{"formula": "Sr2SnTiO6", "sg": "P4/mmm", "case": "started as P4mm", "xc": "rigid-ion Morse (force field)", "volume [A^3/atom]": 13}
{"formula": "CoNiO2", "sg": "P2/m", "case": "-1.2% biaxial strain in the (001) plane", "xc": "SevenNet-l3i5 (machine-learned potential)", "remark": "doubtful: it relaxed to a cell whose proportions differ from the given one's by over 8%", "volume [A^3/atom]": 9}
{"formula": "NiAs-type BaO", "sg": "P63/mmc", "case": "-1.6% uniaxial strain along [1-100]", "xc": "rigid-ion Morse (force field)", "volume [A^3/atom]": 21}
{"formula": "Fe2HfTiO6", "sg": "R3", "case": "at 3 GPa", "xc": "DFT-LDA", "volume [A^3/atom]": 9}